DFT results

O(2×1)/W(110) with threefold-hollow adsorption at θ_O = 0.5, surface W atom (bonded to 10 W, and to F of the adsorbate; 1.2 Å below the adsorbate-free surface's top heavy atom) beside reacted MoF6 (split into F5Mo (on O and W) and F (on W)), θ = 0.88 nm⁻² by r2SCAN on r2SCAN+rVV10 geometries (remark: other products may be lower) => net Bader charge of the tungsten atom in the ground state 0.37 e, Bader charge of W with the core hole (hole charge included) -0.18 e